First-principles data

[PBE0-D3(BJ)//ωB97X-D3(BJ)] gas-phase dissociation CH3C≡CH → CH3CC + H, parent molecule: propyne (remark: not checked against measurements): bond dissociation energy at 0 K = 5.63 eV
[CCSD(T)//ωB97X-D3(BJ)] homolytic cleavage of the Cr–Cl bond in gaseous CrCl (remark: not checked against measurements): bond dissociation energy at 0 K = 3.88 eV
[r2SCAN-D4//ωB97X-D3(BJ)] removal of one chlorine atom from an isolated AlHCl2 molecule to leave AlHCl (remark: not checked against measurements): bond dissociation energy at 0 K = 4.97 eV
[ωB97M-V//ωB97X-D3(BJ)] gas-phase dissociation Ge(tBu)Cl3 → Ge(tBu)Cl2 + Cl (remark: not checked against measurements): bond dissociation energy at 0 K = 4.01 eV
[ωB97M-V//ωB97X-D3(BJ)] gas-phase dissociation Al(EtCp)Me2 → Al(EtCp)Me + CH3 (remark: not checked against measurements): bond dissociation energy at 0 K = 3.40 eV
[B2GP-PLYP-D3(BJ)//ωB97X-D3(BJ)] removal of one oxygen atom from an isolated AlOBr molecule to leave AlBr (remark: not checked against measurements): bond dissociation energy at 0 K = 4.40 eV
[r2SCAN-D4//ωB97X-D3(BJ)] the gas-phase dissociation Fe(CO)3(SMe2) → Fe(CO)3 + Me2S (remark: not checked against measurements; a ground state's spin is unsure): bond dissociation energy at 0 K = 1.41 eV
[CCSD(T)//ωB97X-D3(BJ)] the gas-phase dissociation Ge(OMe)2 → Ge(OMe) + OCH3 (remark: not checked against measurements): bond dissociation energy at 0 K = 4.04 eV